DFT results

Compound, System, Functional, Remark, Result
bare (0001) face of ruthenium, "reaction Hf(NMe2)4 → C8H23HfN4* + H* (by C-H scission; Hf(NMe2)4 = tetrakis(dimethylamido)hafnium) at a full inhibitor layer of butanoic acid (bound by nPrCOOH → C4H7O2* + ½ H2; 6.3 per nm²), in-plane cell area 1.57 nm², pressure of the gas 10 Pa", transition-state theory on rev-vdW-DF2//r2SCAN+rVV10, "not checked against measurements; from a constrained structure, not a true saddle; the inhibitors move aside, over an unknown barrier; with estimated vibrations", "Arrhenius activation energy at 250 °C, relative to the adsorbed state 7.44 eV; log10 of the first-order rate constant for reaction of the adsorbed species, in s⁻¹, at 250 °C -63.0; log10 of the reaction probability at 250 °C -78.6"
bare (100) face of TiN, "reaction Ru(dmbd)(CO)3 → Ru(dmbd)(CO)2* + CO* (Ru(dmbd)(CO)3 = tricarbonyl(2,3-dimethylbutadiene)ruthenium) at a full inhibitor layer of 3-hexyne (bound by hexyne → C6H9* + ½ H2; 2.8 per nm²), in-plane cell area 1.78 nm², pressure of the gas 10 Pa", transition-state theory on optB88-vdW//r2SCAN+rVV10, not checked against measurements; an unconfirmed saddle; its electronic state is in doubt; with estimated vibrations, "Arrhenius activation energy at 250 °C, relative to the adsorbed state 2.29 eV; log10 of the first-order rate constant for reaction of the adsorbed species, in s⁻¹, at 250 °C -8.9; decadic logarithm of the reverse reaction rate constant, k in s⁻¹, at 250 °C 4.2; log10 of the forward turnover frequency in s⁻¹ at 250 °C, neglecting the reverse reaction -17.3"
bare (110) face of tungsten, "reaction [C4H11O3Si]* + Mo(CO)6 → [C4H11O3Si]Mo(CO)5* + CO at a full inhibitor layer of butyltrihydroxysilane (bound by Si(nBu)(OH)3 → SiC4H11O3* + ½ H2; 5.4 per nm²), in-plane cell area 1.48 nm², pressure of the gas 10 Pa", transition-state theory on r2SCAN+rVV10, "not checked against measurements; from a constrained structure, not a true saddle; with estimated vibrations", "Arrhenius activation energy at 250 °C, relative to the adsorbed state 4.30 eV; log10 of the frequency factor for reaction of the adsorbed molecule in s⁻¹ at 250 °C 10.0; log10 of the first-order rate constant for reaction of the adsorbed species, in s⁻¹, at 250 °C -31.5; log10 of the reaction probability at 250 °C -44.9"
methyl-functionalized amorphous SiO2 (model of SiOCH) with 2.8 Si-CH3/nm² and 1.4 OH/nm², "reaction OH* + PhSH → SPh* + H2O (PhSH = benzenethiol), in-plane cell area 1.45 nm², pressure of the gas 10 Pa", transition-state theory on HSE06-D3(BJ)//r2SCAN+rVV10, r2SCAN+rVV10 missed its lab check on sticking probabilities; one patch of a glass that a learned potential made; the slab may have a lower form, "Arrhenius activation energy at 250 °C, relative to the adsorbed state 1.85 eV; log10 of the first-order rate constant for reaction of the adsorbed species, in s⁻¹, at 250 °C -6.1; decadic logarithm of the reverse reaction rate constant, k in s⁻¹, at 250 °C 3.1; log10 of the reaction probability at 250 °C -14.8"
"NH2/NH-terminated amorphous Si3N4 (4.3 NH2/nm², 4.3 NH/nm²)", "reaction N-H* + HfCp2Me2 → N-Hf(C5H5)2Me* + CH4 (HfCp2Me2 = bis(cyclopentadienyl)dimethylhafnium) at a full inhibitor layer of acetic acid (bound by AcOH + NH2* → C2H3O2* + NH3; 4.3 per nm²), in-plane cell area 1.16 nm², pressure of the gas 10 Pa", transition-state theory on r2SCAN+rVV10, "not checked against measurements; from a constrained structure, not a true saddle; its edge-sharing tetrahedra may be unusually reactive; one patch of a glass that a learned potential made; the slab has a lower form; with estimated vibrations", "Arrhenius activation energy at 250 °C, relative to the adsorbed state 1.80 eV; log10 of the frequency factor for reaction of the adsorbed molecule in s⁻¹ at 250 °C 10.9; log10 of the first-order rate constant for reaction of the adsorbed species, in s⁻¹, at 250 °C -6.4; decadic logarithm of the reverse reaction rate constant, k in s⁻¹, at 250 °C 8.2; log10 of the reaction probability at 250 °C -17.1"
bare Mo(110), "reaction MoO2(acac)2 → C10H13MoO6* + H* (by C-H scission; MoO2(acac)2 = bis(acetylacetonato)dioxomolybdenum) at a full inhibitor layer of bis(dimethylamino)dimethylsilane (bound by SiMe2(NMe2)2 → SiC6H17N2* + ½ H2; 2.0 per nm²), less one molecule per cell,, 1.54 nm² cell, gas at 10 Pa", transition-state theory on r2SCAN+rVV10, not checked against measurements; with estimated vibrations, "Arrhenius activation energy at 250 °C, relative to the adsorbed state 0.67 eV; log10 of the frequency factor for reaction of the adsorbed molecule in s⁻¹ at 250 °C 13.1; log10 of the first-order rate constant for reaction of the adsorbed species, in s⁻¹, at 250 °C 6.6; decadic logarithm of the reverse reaction rate constant, k in s⁻¹, at 250 °C 5.3; log10 of the reaction probability at 250 °C 0.0"
bare Cu(111), "reaction HfCp(NMe2)3 → C11H22HfN3* + H* (by C-H scission; HfCp(NMe2)3 = (cyclopentadienyl)tris(dimethylamido)hafnium) at a full inhibitor layer of 3-hexyne (bound by hexyne → C6H9* + ½ H2; 2.7 per nm²), 1.48 nm² cell, gas at 10 Pa", transition-state theory on r2SCAN+rVV10, "not checked against measurements; an unconfirmed saddle; the inhibitors move aside, over an unknown barrier; with estimated vibrations", "Arrhenius activation energy at 250 °C, relative to the adsorbed state 1.55 eV; log10 of the frequency factor for reaction of the adsorbed molecule in s⁻¹ at 250 °C 12.7; log10 of the first-order rate constant for reaction of the adsorbed species, in s⁻¹, at 250 °C -2.2; log10 of the reaction probability at 250 °C -14.2"
amorphous Al2O3 with 7.2 OH per nm², "reaction WF6 → WF5* + F* at a full inhibitor layer of bis(dimethylamino)dimethylsilane (bound by SiMe2(NMe2)2 + H* → SiC4H12N* + C2H7N; 1.8 per nm²), 1.11 nm² cell, gas at 10 Pa", transition-state theory on HSE06-D3(BJ)//r2SCAN+rVV10, "not checked against measurements; from a constrained structure, not a true saddle; one patch of a glass that a learned potential made; other bonds change too; the slab has a lower form; the top may be a constrained point on the way into the layer; with estimated vibrations", "Arrhenius activation energy at 400 °C, relative to the adsorbed state 0.28 eV; log10 of the first-order rate constant for reaction of the adsorbed species, in s⁻¹, at 400 °C 9.7; log10 of the reaction probability at 400 °C -3.8"
amorphous HfO2 surface bearing 6.7 OH groups per nm², "reaction O-H* + SiMe2(tBu)(NMe2) → O-SiMe2(tBu)* + HNMe2 (SiMe2(tBu)(NMe2) = (tert-butyl)(dimethylamino)dimethylsilane), in-plane cell area 1.19 nm², pressure of the gas 10 Pa", transition-state theory on HSE06-D3(BJ)//r2SCAN+rVV10, r2SCAN+rVV10 missed its lab check on sticking probabilities; one patch of a glass that a learned potential made, "Arrhenius activation energy at 250 °C, relative to the adsorbed state 1.54 eV; log10 of the first-order rate constant for reaction of the adsorbed species, in s⁻¹, at 250 °C -3.8; decadic logarithm of the reverse reaction rate constant, k in s⁻¹, at 250 °C -6.1; log10 of the reaction probability at 250 °C -11.4"
bare Co(0001), "reaction [C6H5N]H* + HfCl4 → [C6H5N]HfCl3* + HCl at a full inhibitor layer of aniline (bound by aniline → C6H6N* + ½ H2; 2.0 per nm²), 1.47 nm² cell, gas at 10 Pa", transition-state theory on optB88-vdW//r2SCAN+rVV10, "not checked against measurements; from a constrained structure, not a true saddle; the true top may be higher; with estimated vibrations", "Arrhenius activation energy at 250 °C, relative to the adsorbed state 1.23 eV; log10 of the first-order rate constant for reaction of the adsorbed species, in s⁻¹, at 250 °C 1.2; log10 of the reaction probability at 250 °C 0.0"
amorphous MoO3 with 4.1 OH/nm² (model of the native oxide on Mo), "reaction O-H* + HfCl4 → O-HfCl3* + HCl at a full inhibitor layer of acetic acid (bound by AcOH + OH* → C2H3O2* + H2O; 4.1 per nm²), less one molecule per cell,, in-plane cell area 1.46 nm², pressure of the gas 10 Pa", transition-state theory on r2SCAN+rVV10, "not checked against measurements; a structure isn't fully relaxed; from a constrained structure, not a true saddle; one patch of a glass that a learned potential made; the reference layer relaxed to a lower form; the true top may be higher; with estimated vibrations", "Arrhenius activation energy at 250 °C, relative to the adsorbed state 0.41 eV; log10 of the frequency factor for reaction of the adsorbed molecule in s⁻¹ at 250 °C 13.1; log10 of the first-order rate constant for reaction of the adsorbed species, in s⁻¹, at 250 °C 9.2; log10 of the reaction probability at 250 °C 0.0"
amorphous InGaZnO4 surface bearing 6.9 OH groups per nm², "reaction Ru(tmm)(CO)3 → Ru(tmm)(CO)2* + CO (Ru(tmm)(CO)3 = tricarbonyl(trimethylenemethane)ruthenium) at a full inhibitor layer of (dimethylamino)trimethylsilane (bound by SiMe3(NMe2) + H* → SiC3H9* + C2H7N; 3.4 per nm²), less one molecule per cell,, in-plane cell area 1.16 nm², pressure of the gas 10 Pa", transition-state theory on r2SCAN+rVV10, "not checked against measurements; from a constrained structure, not a true saddle; one patch of a glass that a learned potential made; the slab has a lower form; with estimated vibrations", "Arrhenius activation energy at 250 °C, relative to the adsorbed state 2.40 eV; log10 of the frequency factor for reaction of the adsorbed molecule in s⁻¹ at 250 °C 13.1; log10 of the first-order rate constant for reaction of the adsorbed species, in s⁻¹, at 250 °C -10.0; decadic logarithm of the reverse reaction rate constant, k in s⁻¹, at 250 °C 10.4; log10 of the reaction probability at 250 °C -22.8"